harmonic transition-state theory on r2SCAN+rVV10//rev-vdW-DF2 gives the reaction AlH2I* → AlH2* + I* on Mo(110) (remark: the same calculation in rev-vdW-DF2 missed its lab check on barriers) a 300 °C reverse rate constant per site at unit coverages, log10(k/s⁻¹) of 9.9 and a log10 of the reaction probability per gas-surface collision at 300 °C of 0.0. harmonic transition-state theory on r2SCAN+rVV10//rev-vdW-DF2 gives the reaction H2* → 2 H* on Ru(0001) precovered with 2.5 (Cp) per nm² (1.59 nm² cell) (remark: the same calculation in rev-vdW-DF2 missed its lab check on clean surfaces' barriers) a 300 °C reverse rate constant per site at unit coverages, log10(k/s⁻¹) of 3.4 and a log₁₀ of the reaction probability per gas-surface collision at 300 °C, without blocking by the layer of 0.0. harmonic transition-state theory on optB88-vdW//rev-vdW-DF2 gives the reaction MoO2Cl2* + SiCl3* → MoO2Cl* + SiCl4* on Si-terminated tetragonal MoSi2(112) (remark: the same calculation in rev-vdW-DF2 missed its lab check on barriers; the surface itself rearranges; further bonds break past the saddle) a 300 °C reverse rate constant per site at unit coverages, log10(k/s⁻¹) of 1.7.